DFT results

diamond cubic elemental silicon (Fd-3m, No. 227), Nb interstitial, charge +1, spin 1, about C3v symmetry, nucleus: Si with 4 Si at 2.34 to 2.46 Å and 1 Nb at 2.81 Å, 2.81 Å from the atom with the most spin, mean of 3 alike / DD-PBE0 on HSE06 geometries (remark: sensitive to the k-mesh; the isotropic part lacks core polarization) / isotropic ²⁹Si hyperfine parameter A_iso 1.24 MHz / silicon-29 dipolar hyperfine coupling constant (A∥ − A_iso)/2 -2.15 MHz